Calculated properties

[hybrid DFT (HSE06)] perovskite GdInO3: ε∞ = 4.15, refractive index = 2.04, birefringence magnitude = 0.044, below-gap reflectance = 0.117, electronic polarizability = 8.07 Å³ per formula unit